crystal & case & method & remark & Bader atomic charge of the reacting silicon atom in the transition-state structure [e] & Bader atomic charge of the reacting nitrogen atom in the transition-state structure [e] & Bader atomic charge of the reacting hydrogen atom in the transition-state structure [e] \\
\hline
α-cristobalite SiO$_{2}$(101) with 4.9 Q3 silanols per nm² & etch step (*NH)(*O)2SiF + H(g) → (*O)2SiHF + *NH• (H• breaking the Si-N back bond, from the Si side; NH in place of one of the site's O neighbours), 1.63 nm² cell & r2SCAN+rVV10 & the saddle may be that of another motion & 3.23 & -1.21 & -0.66 \\